r2SCAN+rVV10 predicts that the reaction Si-N + HBr → Si-Br + H-N of one molecule with one Si-N bond in non-crystalline SiCN hydrogenated to 39 at.% H (cell formula Si36N22C28H54) (at one 1.77 Å bond picked as typical, with the attacked Si bonded to 3 N and 1 C, and the leaving N to 3 Si at angles of 118° and 122° to the bond, before the molecule comes) (remark: the glass is a bond-switching model) has a partial charge of the attacked silicon from Bader analysis of 3.03 e and a partial charge (Bader) on the leaving N of -2.31 e.
r2SCAN+rVV10 gives the reaction Si-CH3 + NH3 → Si-NH2 + CH4 of one molecule with one Si-CH3 bond in porous OSG low-k dielectric (SiCOH) with Si:CH3 = 3:2 (represented by Si27C18O45H54) (before the molecule arrives at one representative 1.84 Å Si–C bond, attacked Si coordinated by 3 O and 1 C, leaving C by 3 H and 1 Si at 111°, 111° and 112° to that bond) (remark: the glass is a bond-switching model) a partial charge of the attacked silicon from Bader analysis of 3.17 e and a partial charge (Bader) on the leaving C of -0.77 e.
r2SCAN+rVV10 gives the reaction Si-Si + HF → Si-F + H-Si of one molecule with one Si-Si bond in a-SiC:H with 42 at.% H (modeled as Si40C44H60) (at one 2.21 Å bond picked as typical, with the attacked Si bonded to 1 H, 2 C and 1 Si, and the leaving Si to 3 C and 1 Si at angles of 88°, 100° and 115° to the bond, before the molecule comes) (remark: the glass is a bond-switching model) a partial charge of the attacked silicon from Bader analysis of 1.71 e and a partial charge (Bader) on the leaving Si of 2.24 e.